Simulation summary

When Si6C5Sn in P3m1 (at 0.5 GPa) is calculated with HSE06 hybrid DFT, the calculated energy gap is 0.00 eV.

We ran BEEF-vdW on Hf2SSeTe2 in #25 and found that its volume per atom is 29.6 Å3/atom.

When WCaO4 in #13 is calculated with WC, the calculated smallest valence-to-conduction band gap at the same k-point is 3.634 eV.

We ran HISS on SnMg3Ag2Zr2 in #69 (with the lattice vectors of Zr2Ag2In3Sn) and found that its N(E) within ~0.2 eV of E_F is 0.523 states/eV per atom.

When YLuAl2O6 in P-3m1 (-1% uniaxial strain along [1-100]) is calculated with DD-r2SCANH, the calculated smallest valence-to-conduction band gap at the same k-point is 6.942 eV.

We ran DFT (PBEsol) on Mg2PdGaO6 in R3 and found that its volume per atom is 10.2 Å3/atom.

We ran HSE06 hybrid DFT on Fe7Ge in #139 and found that its calculated energy gap is 0.00 eV.

When Sn5AgCo4 in #123 is calculated with DFT (PBEsol), the magnetization M is 0.24 μ_B/atom.

We ran r2SCAN meta-GGA on Co2WTa in #11 and found that its volume per atom is 13.5 Å3/atom.

When hexagonal Gd2O3 ((10-10) biaxial strain, ε = +1%) is calculated with r2SCAN meta-GGA, the magnetization M is 2.80 μ_B/atom.

We ran BEEF-vdW on In6N5As in #157 (uniaxial strain ∥ [11-20]: -1.6%) and found that its volume per atom is 18.0 Å3/atom.

We ran DSH on Rb4HfS4 in I-42m and found that its calculated smallest valence-to-conduction band gap at the same k-point is 5.165 eV.

When In2Cu5 in #66 is calculated with r2SCAN-L, the N(E) within ~0.4 eV of E_F is 0.316 states/eV per atom.

We ran DFT (PBEsol) on Al12Hf in #225 and found that its N(E) within ~0.4 eV of E_F is 0.416 states/eV per atom.

We ran MS1 on PbCa4SeI2 in #10 (remark: doubtful: the gap is so narrow that the bands may be crossed or inverted) and found that its calculated energy gap is 0.14 eV.

We ran MACE-MPA-0 (machine-learned potential) on Cu4InCo in #6 and found that its E_form is 0.17 eV/atom.